First-principles data

free-standing (101) slab of monoclinic (P21/c) HfO<sub>2</sub> with 8 cation layers, surface loading of 2 H<sub>2</sub>O for every 41 Å² of each face by r2SCAN+rVV10 (remark: not checked against measurements) => mean bond length in cation layer 1 (counted from the surface, mean of both faces) 2.072 Å, mean bond length in cation layer 2 (counted from the surface, mean of both faces) 2.129 Å, mean bond length in cation layer 3 (counted from the surface, mean of both faces) 2.121 Å, mean bond length in cation layer 4 (counted from the surface, mean of both faces) 2.124 Å
polar o-phase (Pca21) Hf<sub>0.5</sub>Zr<sub>0.5</sub>O<sub>2</sub> (011) film with 7 layers of metal ions and vacuum on both sides, [001] polar axis, Hf and Zr on alternating atomic planes, pristine surfaces by r2SCAN+rVV10 (remark: not checked against measurements; it may have no barrier to the lower form; only metastable) => mean bond length in cation layer 1 (counted from the polarization's positive face) 2.077 Å, mean bond length in cation layer 2 (counted from the polarization's positive face) 2.144 Å, mean bond length in cation layer 3 (counted from the polarization's positive face) 2.112 Å, mean bond length in cation layer 4 (counted from the polarization's positive face) 2.127 Å, mean bond length in cation layer 5 (counted from the polarization's positive face) 2.124 Å, mean bond length in cation layer 6 (counted from the polarization's positive face) 2.135 Å
polar o-phase (Pca21) ZrO<sub>2</sub> (011) film with 8 layers of metal ions and vacuum on both sides, polar c axis, 1 O replaced by N on the positive surface and as many H⁺ adsorbed on the negative surface per 38 Å² cell by r2SCAN+rVV10 (remark: not checked against measurements) => mean bond length in cation layer 1 (counted from the polarization's positive face) 2.091 Å, mean bond length in cation layer 2 (counted from the polarization's positive face) 2.164 Å, mean bond length in cation layer 3 (counted from the polarization's positive face) 2.155 Å, mean bond length in cation layer 4 (counted from the polarization's positive face) 2.146 Å, mean bond length in cation layer 5 (counted from the polarization's positive face) 2.147 Å, mean bond length in cation layer 6 (counted from the polarization's positive face) 2.145 Å
self-supporting (001)-cut sheet of tetragonal anatase (I41/amd) TiO<sub>2</sub> made up of 6 layers of cations, 2×2 in-plane cell, uptake of 6 HF per face per 57 Å² by r2SCAN+rVV10 (remark: not checked against measurements) => mean bond length in cation layer 1 (counted from the surface, mean of both faces) 1.906 Å, mean bond length in cation layer 2 (counted from the surface, mean of both faces) 1.946 Å, mean bond length in cation layer 3 (counted from the surface, mean of both faces) 1.945 Å
freestanding (100)-oriented film of rocksalt MgO (Fm-3m, 8 cation layers thick), equilibrium in-plane lattice, per-area values based on the as-cut area, adsorbate-free by r2SCAN+rVV10 (remark: not checked against measurements) => mean bond length in cation layer 1 (counted from the surface, mean of both faces) 2.076 Å, mean bond length in cation layer 2 (counted from the surface, mean of both faces) 2.086 Å, mean bond length in cation layer 3 (counted from the surface, mean of both faces) 2.082 Å, mean bond length in cation layer 4 (counted from the surface, mean of both faces) 2.082 Å
free-standing (0001) film of 8 cation layers cut from layered hexagonal (P63/mmc) ZnO, hkl relative to a 3.4 Å × 3.4 Å × 4.4 Å cell, unpassivated by r2SCAN+rVV10 (remark: not checked against measurements) => mean bond length in cation layer 1 (counted from the surface, mean of both faces) 2.002 Å, mean bond length in cation layer 2 (counted from the surface, mean of both faces) 2.027 Å, mean bond length in cation layer 3 (counted from the surface, mean of both faces) 2.027 Å, mean bond length in cation layer 4 (counted from the surface, mean of both faces) 2.027 Å
free-standing (10-11) film of 3 cation layers cut from hexagonal (P-3m1) La2O3, hkl relative to a 3.9 Å × 3.9 Å × 6.1 Å cell, unpassivated by r2SCAN+rVV10 (remark: not checked against measurements; the film left that phase as it relaxed, and what it became depends on the search) => mean bond length in cation layer 1 (counted from the face with the higher vacuum level) 2.401 Å, mean bond length in cation layer 2 (counted from the face with the higher vacuum level) 2.461 Å, mean bond length in cation layer 3 (counted from the face with the higher vacuum level) 2.296 Å
a free-standing (010) film of 10 cation layers cut from β (C2/m) Ga2O3, indexed on a 12.2 × 3.0 × 5.8 Å cell, with 2 H2O taken up on each face per 69 Å² cell by r2SCAN+rVV10 (remark: not checked against measurements) => mean bond length in cation layer 1 (counted from the surface, mean of both faces) 1.880 Å, mean bond length in cation layer 2 (counted from the surface, mean of both faces) 1.894 Å, mean bond length in cation layer 3 (counted from the surface, mean of both faces) 1.931 Å, mean bond length in cation layer 4 (counted from the surface, mean of both faces) 1.928 Å, mean bond length in cation layer 5 (counted from the surface, mean of both faces) 1.929 Å